DFT results

Sc4RhGe8 in Pmm2
functional: r²SCAN
interband contribution to ε2 at 3 eV: 16
interband contribution to ε2 at 5 eV: 9.1

C3H13Cl2N3OPt in P-1
functional: HSE06
calculated smallest direct gap: 3.48 eV
calculated fundamental gap including spin–orbit effects: 3.32 eV
calculated lowest direct bandgap including spin-orbit interaction: 3.39 eV

Fe7Ga3 in C2/m
functional: r²SCAN
nearest-neighbour bond length d(Fe–Ga): 2.53 Å
nearest-neighbour spacing d(Fe–Fe): 2.54 Å

RbNa3SnO4 in I4_1/a
functional: r²SCAN
calculated lowest direct bandgap including spin-orbit interaction: 2.98 eV

Na3Dy2YTe6 in C2/m
functional: r2SCAN+rVV10
nearest-neighbour bond length d(Dy–Te): 3.08 Å
nearest-neighbour bond length d(Y–Te): 3.08 Å
nearest-neighbour bond length d(Na–Te): 3.20 Å

CsBa2CoO4 in Cmcm
functional: r2SCAN+U
V/N: 20.6 Å3/atom

LaPdGe2 in Cmcm
functional: r²SCAN
enthalpy of formation: -0.89 eV/atom

Sr2PtIrN2 in Pmmm
functional: r²SCAN
enthalpy of formation: -0.78 eV/atom

BaGe7N10 in Pc
functional: r²SCAN
electron DOS mass mde: 0.29 m_0
effective conduction band density of states (300 K): 3.9e+18 cm⁻³
energy separation to the next conduction band: 1.12 eV
hole mass: 3.6 m_0
mh* (DOS): 4.1 m_0
300 K effective density of valence-band states NV: 2.1e+20 cm⁻³

Ca2Pt2Ga in C2/c
functional: r²SCAN
nearest-neighbour bond length d(Pt–Ga): 2.53 Å
nearest-neighbour bond length d(Ca–Pt): 3.03 Å

Ba2Cu2GaF12 in P-1
functional: r²SCAN
maximum integrated spin magnetization within an atomic sphere: 1.02 Bohr magnetons

Li2CuCdCl6 in C2/c
functional: r2SCAN+U
V/N: 22.1 Å3/atom

La2Mn3Ge5 in Ibam
functional: r²SCAN
mean Bader effective charge QB of La: 1.46 e
mean Bader effective charge QB of Mn: 0.41 e
mean Bader effective charge QB of Ge: -0.83 e

Ag2HgBr3Cl in Cm
functional: r2SCAN+rVV10
effective mass of electrons: 0.32 m_0

graftonite Fe3(PO4)2 in P21/c
functional: r2SCAN+U
bulk modulus: 89 GPa

ZrTaW in Imma
functional: r²SCAN
C44: 74.2 GPa
C55: 58.9 GPa
C66: 51.2 GPa